Calculated properties

According to rev-vdW-DF2, the gallium tin selenide GaSnSe₂ (No. 156) has a volume of 27.2 Å³/atom.

At the DFT-r2SCAN level, the manganese titanium nitride Mn₃TiN₃ (No. 123) shows a net moment of 0.41 μB/atom.

At the r²SCAN+U level, the actinium copper iron oxide Ac₂CuFeO₆ (No. 87) shows a density of 9.03 g/cm³ and an energy above competing phases of -16 meV/atom.

At the DFT-r2SCAN level, Ta4Si3 (Pbcm) shows a net moment of 0.00 μB/atom.